Calculations on BO adsorbed on Ru(0001) with r2SCAN+rVV10//rev-vdW-DF2 (remark: the same calculation in rev-vdW-DF2 missed its lab check) yield a formation energy relative to BH3(g), H2O(g) and H2(g) of -2.27 eV.

With rev-vdW-DF2, we obtain for the cyclic adsorbate cyclo[C(CH2CH3)CH2CH2CH2CH2] on a Mo(110) slab (remark: this method missed its lab check) a formation energy w.r.t. CH4(g) + H2(g) of 4.30 eV.

With rev-vdW-DF2, we obtain for atomic N on NH-precovered Rh(111) (6.0 NH/nm²) (1.01 nm² cell) (remark: this method missed its lab check on clean surfaces; the layer rearranges into a higher form than its reference, and a lower one may exist) a formation energy w.r.t. NH3(g) + H2(g) of 0.93 eV and an adsorption energy relative to that on the clean surface (positive = destabilized) of 0.58 eV.